{"compound": "ordered LaNiGe0.5Si0.5", "space_group": "P-6m2, hexagonal", "method": "optPBE-vdW", "density of states N(E) averaged over approximately E_F ± 0.4 eV [states/eV per atom]": 0.938}
{"compound": "GaNi2CoY4", "space_group": "Pmm2, orthorhombic", "method": "AM05", "remark": "doubtful: it includes the strain energy of another functional's geometry", "alloy formation enthalpy from the Pmm2 parent compounds Y4Co3Ga and Y4Ni3Ga [meV per atom]": 5.539}
{"compound": "ordered In0.75Ga0.25As0.625Sb0.375", "space_group": "Cm, monoclinic", "system": "substitutional Sn on the Sb site (Sn(Sb)) (site 2 of 3), 1 in 6", "method": "MS0", "remark": "doubtful: it includes the strain energy of another functional's geometry", "substitution energy E_sub [eV]": 0.77}
{"compound": "(100) TiSbTe surface", "space_group": "Immm, orthorhombic", "system": "11.1 Å film", "method": "r2SCAN+SOC", "electron work function [eV]": 4.38}
{"compound": "HfSc2Ca3As6", "space_group": "C2/m, monoclinic", "system": "neutral missing As atom (v(As)) (site 2 of 2), 36-atom cell", "method": "DFT-r2SCAN", "density of states N(E) averaged over approximately E_F ± 0.4 eV [states/eV per atom]": 0.285}
{"compound": "Cr6AlP", "space_group": "Pm-3", "system": "neutral P vacancy, 32-atom cell, from the pure elements", "method": "DFT-HSE06", "remark": "doubtful: it includes the strain energy of another functional's geometry", "formation enthalpy [eV]": 5.14}
{"compound": "Ta3Sn", "space_group": "P4/mmm", "system": "neutral Sn vacancy, 32-atom cell, Ta-rich", "method": "DFT-r2SCAN", "formation enthalpy [eV]": 3.09}
{"compound": "ZnCoZrSc", "space_group": "F-43m, cubic", "method": "DFT-HSE06", "Poisson's ratio ν_H in the Hill approximation": 0.298}